Calculated properties

Q: What does DD-RSH-CAM give for Bi4S3OCl4 (P3m1)?
A: The calculated E_gap is 2.61 eV.